First-principles data

vacant Ge site near the boundary between GeO<sub>2</sub> and a Ge(001) substrate, depth 3.5 Å in Ge (interface 1), site coordinated by 4 Ge by DFT-HSE06 (remark: one site in one model) => net spin magnetic moment in charge state -2 0.00 μ_B, d(Ge–Ge), shortest across the vacancy in the -2 charge state 3.08 Å
silicon carbide (F-43m), [100] tensile test under a steady hydrostatic tensile preload of 2 GPa, otherwise free to deform, stress and strain zeroed after preloading by DFT-r2SCAN => separation of the silicon–carbon neighbours most extended by the load at 27.5% applied tensile strain 2.062 Å, separation of the silicon–carbon neighbours most extended by the load at 30% applied tensile strain 2.084 Å, separation of the silicon–carbon neighbours most extended by the load at 32.5% applied tensile strain 2.106 Å, separation of the silicon–carbon neighbours most extended by the load at 35% applied tensile strain 2.126 Å, separation of the silicon–carbon neighbours most extended by the load at 37.5% applied tensile strain 2.147 Å, separation of the silicon–carbon neighbours most extended by the load at 40% applied tensile strain 2.166 Å